Computed values

crystal & space group & theory & formation enthalpy [eV per atom] \\
\hline
monoclinic Y$_2$CoTiO$_6$ (yttrium cobalt titanium oxide) & P2$_1$/c, No. 14 & r²SCAN+U & -3.28 \\
monoclinic KGe$_5$Br$_{11}$ & C2/m, No. 12 & r²SCAN+rVV10 & -0.66 \\